rev-vdW-DF2 predicts that the SiHCl<sub>3</sub>* → SiHCl<sub>2</sub>* + Cl* step on a NiSi(111) slab with Ni/Si termination and 1.3 iPr-amd per nm² already adsorbed (1.54 nm² cell, iPr-amd: N,N'-diisopropylacetamidinate) (remark: a lower path, on which other bonds change too, may exist) has a Si-Cl distance in the transition state (breaking bond) of 2.50 Å, a magnitude of the transition state's imaginary frequency (rigid slab) of 167 cm-1, a net Bader charge on the adsorbate in the transition state of -0.57 e and a zero-point correction to the forward barrier of -0.10 eV.